{"formula": "Nb2AlC MAX phase", "sg": "P63/mmc", "xc": "r²SCAN", "calculated band gap [eV]": 0.00, "lab value": "band gap = 0 eV (MAX phase, a metal, no gap)"}
{"formula": "Fe3Zn5 intermetallic", "sg": "Cmmm, #65", "xc": "r²SCAN", "formation energy [eV/atom]": -0.01}
{"formula": "Zr2Ti2GaC3 (zirconium titanium gallium carbide)", "sg": "P63/mmc, #194", "case": "compare: mixture", "xc": "RPBE against the same mixture relaxed again", "energy in RPBE above the mixture of its competing phases [meV per atom]": 34}
{"formula": "V5P3N", "sg": "P63/mcm, #193", "xc": "r²SCAN", "volume [Å³/atom]": 11.4}
{"formula": "Sr3Au4Ge4 (strontium gold germanide)", "sg": "Immm, #71", "xc": "r²SCAN", "logarithmic mean energy of the phonons that couple in r2SCAN [meV]": 8.1, "London penetration depth without defects in r2SCAN [nm]": 64, "coherence length without defects in r2SCAN [nm]": 256, "spread of the superconducting gap over the Fermi surface in r2SCAN [%]": 53, "product of λ and the phonons' mean square energy in r2SCAN [meV²]": 85}
{"formula": "D023 Pd3Tl", "xc": "r²SCAN", "density [g/cm³]": 13.15, "energy above competing phases [meV/atom]": -30, "cohesive energy [eV/atom]": 3.84, "states at Fermi level [per eV per atom]": 0.20}
{"formula": "SrCa2P2 (strontium calcium phosphide)", "sg": "P-3m1, #164", "xc": "r²SCAN", "volume [Å³/atom]": 28.6}
{"formula": "rock-salt SrO", "sg": "Fm-3m", "xc": "HSE", "formation energy [eV/atom]": -2.76, "lab value": "formation enthalpy = -3.068 eV/atom (NaCl type, 298 K)"}
{"formula": "TbZrSb", "sg": "I4/mmm", "xc": "GGA-PBEsol", "shear modulus [GPa]": 44, "Young's modulus [GPa]": 113}
{"formula": "LuYO2(O2)", "sg": "P3m1, #156", "xc": "r2SCAN+rVV10", "net magnetic moment [μB/atom]": 0.00}
{"formula": "CrCo6Ga5", "sg": "Cmmm", "case": "(010) surface", "xc": "r²SCAN", "adsorption energy of H by r2SCAN [eV]": -0.33, "adsorption energy of S by r2SCAN [eV]": -1.38, "adsorption energy of H less that of S by r2SCAN [eV]": 1.05}
{"formula": "Zn4V2O9", "sg": "P21", "xc": "r²SCAN", "net magnetic moment [μB/atom]": 0.00}
{"formula": "BaMg2Bi2 intermetallic", "sg": "P-3m1, #164", "case": "carriers: holes", "xc": "HSE", "hole mass in HSE06, in the lightest direction [mₑ]": 0.19, "hole mass in HSE06, in the heaviest direction [mₑ]": 0.40, "assured density-of-states mass of the holes in HSE06 [mₑ]": 0.22, "complexity factor of the holes in HSE06": 0.9, "assured complexity factor of the holes in HSE06": 0.9, "least vertical distance from the holes' band to the next, near its edge, in HSE06 [eV]": 0.07}
{"formula": "SrPdF4 (strontium palladium fluoride)", "sg": "I4/mcm, #140", "xc": "r2SCAN+rVV10", "bulk modulus [GPa]": 77}
{"formula": "HoNiGa4 intermetallic", "sg": "Cmcm, #63", "case": "(100) slab, NSP calculation", "xc": "r²SCAN", "surface energy [J/m2]": 1.22}
{"formula": "Y2GaAs (yttrium gallium arsenide)", "sg": "Cmcm, #63", "case": "(101) slab", "xc": "RPBE", "remark": "on (101), C next to Ga and Y, O to Y, at a higher saddle than the lowest, with the bond at 1.33 Å", "transition-state energy for splitting CO2 in RPBE [eV]": -0.49}